Calculated properties

At the r2SCAN level, an unsupported 0.73-nm-thick nanosheet with (100) faces, made of Al1 Pt1 in P213 (6 atomic layers thick, Al/Pt termination on both sides, each cut 0.92 Å above the adjacent Al/Pt layer, ordered H adsorption on the top side at a coverage of 4.2 atoms/nm²) shows a vertical distance of hydrogen above the slab's uppermost atom of 1.54 Å and a d_min(H_ads–Pt) of 1.59 Å.